Calculated properties

Compound  Symmetry  Theory  Minimum site-exchange energy of two unlike atoms [eV]
SnZnLa  P6_3/mmc, hexagonal  DFT-r2SCAN  1.16
AgMg2InS4  Cm  r2SCAN+rVV10  0.09